Ba3F48HgP8(001) (Amm2) / DFT-r2SCAN / surface energy 0.04 J/m²
NbTc4Ti3(100) (I4/mmm) / DFT-r2SCAN / surface energy 2.76 J/m²
AlCrO3(10-10) (P63/mmc) / DFT-r2SCAN / surface energy 2.27 J/m²
C3InK5N6(10-2) (P1) / r²SCAN+rVV10 (remark: may be polar) / surface energy 0.32 J/m²